Computed values

crystal, symmetry, case, method, remark, result
amorphous In-Ga-Zn oxide (In:Ga:Zn = 4:1:1), -, "In atom (with a share of the trapped electrons; neighbours O at 2.06, 2.20, 2.25 and 2.38 Å; nearest metal In at 2.92 Å; 1.62 Å from the defect) at an O vacancy with one H 4.1 Å away (charge -1; as H on metal; the missing O was bonded to 3 In and 1 Ga; the metals nearest to the vacant site are In at 1.6 Å, In at 1.7 Å, In at 2.5 Å, In at 3.3 Å and In at 3.4 Å)", HSE06 ΔSCF on r2SCAN geometries, "not checked against measurements; a learned potential made the glass; it may ionize in a larger cell; metals trap two of the electrons, and in HSE06 such forms are almost never as stable as charge +1; without the cell's charged background, about 0.2 eV higher per unit of positive charge", core-electron binding energy shift ΔCEBE of In 3d from the In mean in the defect-free film -0.84 eV
IrSi (iridium monosilicide), "Pnma, #62", "In diffusion via vacancies, Si sublattice, paired with V_Si, lattice parameters b < a < c", PBEsol on r2SCAN geometries, not checked against measurements; an upper bound; activation energies built on it missed their lab check, "E_m along [010] 1.53 eV; upper estimate of the hopping barrier for two-dimensional migration within the (001) plane 2.61 eV; upper-bound activation energy for migration in three dimensions 2.66 eV; highest saddle-point energy for solute jumps, relative to the most stable solute–vacancy pair 0.62 eV"